First-principles data

## amorphous InGaZnO4, O atom (neighbours Ga at 1.86 Å (which has 4 O), Ga at 1.90 Å (4 O), Ga at 2.00 Å (5 O)), defect-free, quenched sample 4, 1 eV broadening, energy scale calibrated to ZnO's measured peak
r²SCAN with a full core hole results
remark: not checked against measurements; a learned potential made the glass
peak cross-section of the O K-edge absorption (1st of 2 peaks): 1.19 Mb
peak cross-section of the O K-edge absorption (2nd of 2 peaks): 0.88 Mb